According to r²SCAN, Ba2In2SnN4 (barium indium tin nitride) (P-1, no. 2) (remark: the magnetic order is undecided) has a total magnetic moment per atom of 0.02 μB/atom.